## LiMg2Ag intermetallic (space group No. 225)
r2SCAN results
lattice constant a: 6.625 Å
density: 3.734 g/cm³
mean distance to the nearest neighbour: 2.869 Å
shortest distance from Mg to its first shell of neighbours: 2.869 Å
longest distance from Mg to its first shell of neighbours: 2.869 Å

## Sc2InGaSe6 (scandium indium gallium selenide) (space group No. 146)
r2SCAN results
lattice constant a: 6.768 Å
lattice constant c: 18.29 Å
density: 5.137 g/cm³
mean distance to the nearest neighbour: 2.618 Å
shortest distance from In to its first shell of neighbours: 2.668 Å
longest distance from In to its first shell of neighbours: 2.920 Å